First-principles data

1. InCrO3 (Pnma), neutral O vacancy, site 4c at 0.44 0.25 0.63, O-rich: r2SCAN+U change in net magnetic moment 0.0 Bohr magnetons